DFT results

Crystal	System	Method	Remark	Result
clean Cu(100)	ordered monolayer of the thiol C11H25NS (R-SH → RS* + ½ H2, R = 11-aminoundecyl), surface density 3.94 molecules per nm², 1 in each cell	rev-vdW-DF2	this kind of calculation missed its lab check; without the metal adatoms that real thiolates bind; such tilts were far too large	chain tilt angle from the surface normal 48 deg
reaction chd* → cyclo[CH2CHCHCHCHCH]* + H* on Rh(111) precovered with 11.9 H per nm²	1.01 nm² cell, chd: 1,3-cyclohexadiene	RPBE//rev-vdW-DF2	the clean surface's value is doubtful	change in transition-state energy from the clean surface, with both energies relative to the gas 0.82 eV
α-cristobalite SiO2(101) with 4.9 single silanols per nm²	etch step (*O)SiF2(CH3) + HF(g) + NH3(g) → *OH + NH3(g) + SiF3(CH3)(g) (HF breaking the last Si-O back bond, with NH3 as the proton's relay), 1.63 nm² cell	rev-vdW-DF2//r²SCAN+rVV10	r2SCAN+rVV10 missed its lab check on barriers; a barrierless path may exist; a higher saddle may lie on the way; the saddle covers only a later part of the step; the saddle covers only part of the step	backward activation energy Ea,b (adsorbed products as reference) 0.13 eV
F-43m GaP host with silicon incorporated at 1.56% of the gallium lattice positions (3.9×10²⁰ cm⁻³)	neutral dopants in a periodic supercell, undoped r2SCAN lattice parameters, without SOC	TASK on r²SCAN geometries	the same calculation in HSE06 missed its lab check; the sampled k-points may miss some valleys	Fermi energy measured from the top of the valence band 2.441 eV; m*_opt (electrons) 0.382 m_e; unscreened plasma energy ħω_p 1.18 eV
monoclinic HfO2	sulfur–copper defect pair (S_{O}–Cu_{i}), charge 0, spin 1/2, on the O site with 3 Hf at a mean 2.08 Å, about C1 symmetry, nucleus: Cu with 2 O at 1.98 to 2.31 Å, 1 S at 2.20 Å and 4 Hf at 2.65 to 2.84 Å, part of the defect and with the most spin	DD-PBE0 on HSE06 geometries	not checked against measurements; this charge is never the stable one	e²Qq/h for ⁶³Cu -42.2 MHz
substitutional fluorine impurity (F_O) in amorphous In-Ga-Zn-O of composition In:Ga:Zn = 3:1:1	O site, d(In–O) = 2.06, 2.06, 2.17 Å in the defect-free cell	HISS	a learned potential made the glass; not checked against measurements; one site in one model; it settled at another place or with other bonds; includes a lasting rearrangement of the glass	Fermi level, counted upwards from the conduction band minimum, at which the ion takes two electrons and parts into a neutral O vacancy and a distant ion (charge +1) 0.25 eV
clean Ru(0001)	N atom (bonded to 2 C and Zr, and to Ru of the surface; one of 2 alike) of intact adsorbed ZrCp(NMe2)3, θ = 0.99 nm⁻²	r²SCAN on r²SCAN+rVV10 geometries	partly dissociated, with a bond stretched by over 18%	ground-state Bader charge of N -1.23 e; QTAIM charge of N in the presence of the core hole, including the hole's charge -1.20 e; Bader electrons gained by the adsorbate upon core-hole creation (overestimates the charge transfer) 0.70
the gas-phase ligand exchange YCl3 + SiH(CH3)3 → YHCl2 + SiCl(CH3)3	-	ωB97M-V//ωB97X-D3(BJ)	not checked against measurements	enthalpy change from reactants to products at 298 K 112.2 kJ/mol; reaction Gibbs free energy (T = 100 °C, p = 1 bar) 107.4 kJ/mol; reaction Gibbs free energy (T = 200 °C, p = 1 bar) 105.4 kJ/mol; reaction Gibbs free energy (T = 300 °C, p = 1 bar) 103.3 kJ/mol; reaction Gibbs free energy (T = 400 °C, p = 1 bar) 101.1 kJ/mol
bare Ta(110)	surface Ta atom (bonded to 10 Ta, and to N of the adsorbate; 0.3 Å above the adsorbate-free surface's top heavy atom; one of 2 alike) beside intact adsorbed SiMe2(NMe2)2, coverage 0.81 per nm²	r²SCAN+rVV10	at best metastable, as a reacted form is lower	minimum bond distance r_min(Ta–Ta) 2.83 Å; maximum bond distance r_max(Ta–Ta) 3.42 Å; d(Ta–N_ads) 2.38 Å
N vacancy with added O near the HfO2/GaN(0001) interface	d = 1.5 Å into GaN, interface 1: Ga-polar GaN(0001)/HfO2	r²SCAN	one site in one model; its depth differs with its charge; not checked against measurements	E_bind of O (isolated-atom reference, positive = stable against loss of the atom), same charge -1 with and without the atom 7.37 eV
Si(100)-p(2×2) (clean, buckled dimers)	band of the Hf-N stretch of N bonded to two C and Hf (mixed with the symmetric Hf-C stretch of CH bonded to two C and Hf; the lower in wavenumber of 2 such; one mode per cell) at the reacting site after the step HfCp(NMe2)3 → Hf(C5H5)(NMe2)2* + NMe2*, in-plane cell area of 1.2 nm²	rev-vdW-DF2	the product may have lower forms	harmonic normal-mode frequency 296 cm⁻¹
polar Pca2_1 HfO2(001) slab between the (110) faces of two molybdenum electrodes shorted together	8 cation planes thick, bcc Mo strained to fit the film, abrupt single-domain model, polarization counted from cubic fluorite, with 1/2 H added for each outermost cation at its top interface, polarized toward the top interface, planes counted from the interface that the polarization points away from	r²SCAN+rVV10	not checked against measurements	mean cation Bader charge q_Bader in cation plane 7 2.65 e; mean cation Bader charge q_Bader in cation plane 8 2.36 e
clean β-Si3N4(0001) slab	surface Si atom (bonded to 3 N, and to F of the adsorbate; 0.3 Å below the adsorbate-free surface's top heavy atom; one of 3 alike) beside reacted MoF6 (split into F3Mo (on N) and 3 × F (on Si)), θ = 0.67 nm⁻²	HSE06 ΔSCF on r²SCAN+rVV10 geometries	its lab check passed, but had no case like this; the surface is metastable, as it has a lower form; other products may be lower	BE(Si 2p3/2) relative to E_vac of the surface prior to adsorption (single-line experimental calibration) 107.35 eV; Si 2p3/2 CLS relative to the substrate component 0.54 eV
aqueous cleavage of the Si-Si bond of SiH-Si at a corner of a ten-atom cage cut from silicon and capped with H, as on a (111) face (a cluster model of silicon) by F⁻ with NH4⁺	3 extra explicit H2O, [preassociated etchant] = 1 M, direct route, no adduct	LC-ωPBE-D3(BJ)/SMD//B3LYP-D4	this method missed its lab check; rough, as its top isn't a saddle; B3LYP-D4 and ωB97M-V disagree, so the saddle may be misplaced	activation free energy at 25 °C (largest rise from the reactants or any earlier minimum) 138.1 kJ/mol; lg(k/s⁻¹) per bond from Eyring theory at 25 °C and c(preassociated etchant) = 1 mol/L -11.4
H adatom on the mixed Co/Si-terminated CoSi(100) surface with 1.9 Cp per nm² preadsorbed	in-plane cell area 1.56 nm²	rev-vdW-DF2	-	nearest surface Co distance from adsorbate H 1.51 Å
amorphous In-Ga-Zn oxide (In:Ga:Zn = 10:1:1)	O atom (bonded to 3 In at 2.07 to 2.13 Å), defect-free, quenched sample 7	r²SCAN with semicore states	such values missed their lab check; a learned potential made the glass	¹⁷O NMR quadrupolar coupling parameter C_Q 3.22 MHz
Sc/P co-substituted Pca2₁ Hf0.5Zr0.5O2 (Sc on 9.38% of cation sites, P on 9.38% of cation sites)	0 GPa, Hf13Zr13Sc3P3O64 quasirandom supercell, single configuration, single domain, 1-axis on the long axis, 3-axis on the polarization vector as defined from cubic fluorite	HSE06	not checked against measurements	stiffness coefficient C44 70 GPa; stiffness coefficient C55 44 GPa; stiffness coefficient C66 71 GPa
GaN	scandium–vacancy defect pair (Sc_{Ga}–V_{Ga}), charge 0, spin 3/2, about Cs symmetry, nucleus: Ga with 4 N at 1.93 to 1.95 Å, 1.93 Å from the atom with the most spin, mean of 2 alike	PBEsol on HSE06 geometries	-	⁶⁹Ga quadrupolar coupling constant CQ 10.4 MHz; net spin within the atom's Voronoi cell -0.002 electrons
SiCl3OH* dissociation into SiCl2OH* and Cl* on Si-terminated Mo3Si(110) with 11.8 preadsorbed O atoms per nm²	in-plane cell area 1.35 nm²	harmonic transition-state theory on RPBE//rev-vdW-DF2	the layer has a lower arrangement that the search missed; the surface itself rearranges	log10 γ (reaction probability per gas-phase collision with the surface, no blocking by the layer, 300 °C) -19.0
Ar at the Σ17 (530)[001] symmetrical tilt grain boundary in body-centred cubic Mo	0.87 nm² per solute atom	RPBE	only its sign in r2SCAN was checked against measurements	Rice-Wang strengthening energy per solute atom (positive = strengthening, negative = embrittling), solute in its most stable site on either fracture surface -6.55 eV
Si/Ti-terminated Ti5Si3(0001) with adsorbed TiCl4	-	RPBE//rev-vdW-DF2	the same calculation in rev-vdW-DF2 missed its lab check; the program warned about an electronic state	E_ads (negative if bound) -1.37 eV; formation energy (reference species: Ti(s), HCl(g), H2(g)) -6.04 eV
the reaction Si2H6* → SiH3SiH2* + H* on Si-terminated MnP-type RhSi(011) (axes b < a < c) precovered with 12.6 Si per nm²	1.58 nm² cell	optB88-vdW//rev-vdW-DF2	not checked against measurements; the search may have missed a lower arrangement of the layer	ΔE of reaction with adsorbates at infinite separation -0.75 eV
fluorine volume diffusion in crystalline fcc iridium	-	GGA-PBEsol	the same calculation in r2SCAN missed its lab check	ΔE_sub of F relative to the most stable F state there 0.00 eV; relative energy of the substitutional F–vacancy pair on Ir sites, referenced to the most stable F state there 0.64 eV; relative stability of the F interstitial (energy above the lowest-energy F state there) 2.54 eV
interstitial Ir in a-SiOₓ with stoichiometry parameter x = 1.75	q = +3, EF = Eg/2 above the VBM, average of the lowest-energy sites of all cells	r²SCAN+rVV10 on r²SCAN geometries	not checked against measurements; the glass is a bond-switching model	solution energy with bulk iridium as the reference state 8.28 eV; E_sol vs. isolated Ir atom 0.70 eV